First-principles data

## Ta3Al2C (space group P4132), (111) surface plane
DFT-r2SCAN results
surface energy: 2.61 J/m²

## 1L-MgCl2/1L-Bi2Se3
r2SCAN+rVV10 with HSE06 band edges results
remark: this method failed a lab check: barrier for holes
hole barrier from the lower sheet into the upper: 2.89 eV

## interface between CuZn(110) and TiO2(101) (anatase structure)
r2SCAN+rVV10 results
spacing: 1.96 Å

## Pm-3m RuAl(100) on R-3m KNdTe2(10-14)
r2SCAN+rVV10 results
shortest distance across: 2.63 Å
interface dipole: 1.24 eV

## Au(100)/BaS(100) junction
r2SCAN+rVV10 results
remark: this method failed a lab check: work of separation
work of separation: 0.886 J/m²

## BaZnO2(01-12) on top of GaAs(110)
r2SCAN+rVV10 with HSE06 band edges results
valence offset (film less substrate): -1.87 eV
conduction offset (film less substrate): 0.806 eV

## ScCu2Al (space group Fm-3m)
DFT-r2SCAN results
shear modulus: 57 GPa
Young's modulus: 148 GPa

## 1L-In2Se3-oct/1L-MoTe2
HSE06 with r2SCAN's spin-orbit shift results
remark: unreliable, as it has next to no gap
calculated lower sheet's gap: 1.37 eV
calculated upper sheet's gap: 1.50 eV